DFT results

r²SCAN on HSE06 geometries gives manganese at the silicon position in 4H-SiC (4H polytype, charge -1, spin 2, on the quasi-cubic site of Si, about Cs symmetry, nucleus: C with 3 Si at 1.85 to 1.87 Å and 1 Mn at 2.01 Å, 2.01 Å from the atom with the most spin) a N↑ − N↓ in the atom's Voronoi cell of -0.094 electrons.